Simulation summary

[PW91] aluminum sulfide [#167], (10-10) face, 5.2 Å film: calculated energy gap = 2.97 eV [measured: bulk Al2S3 (α, P61): band gap = 4.1 eV (300 K)]